Computed values

Compound  Symmetry  Functional  Calculated smallest direct gap [eV]  Calculated Eg (with SOC) [eV]  Calculated lowest direct energy gap with spin–orbit effects [eV]
TlIn2GaF6  R-3  hybrid DFT (HSE06)  3.67  3.32  3.56